Computed values

CdScZrF9 (space group #156) | r²SCAN | volume: 18 Å³/atom